crystal	symmetry	theory	cohesive energy density from auxiliary-field quantum Monte Carlo [eV/Å³]
orthorhombic BeCN2	Cmc21	derived from r²SCAN and from AFQMC on cohesion (with the RPA's size correction)	0.762